Calculated properties

orthorhombic PdY (Cmcm) | SCAN+rVV10 | ΔEf: -1.01 eV per atom; vs measured: PdY (phase not stated): formation enthalpy -190 kJ/mol (298 K, high temperature calorimetry)
SnSe2 (R-3m) | rVV10 | ΔEf: -0.29 eV per atom; vs measured: SnSe2 (P-3m1): formation enthalpy -121.34 kJ/mol, or -0.41919 eV/atom